According to MACE-MPA-0 (machine-learned potential), tetragonal Cs2LiInBr6 (P4/mmm, No. 123) (remark: without LO-TO splitting) has a maximum zone-center phonon frequency (no LO-TO splitting) of 219 cm-1.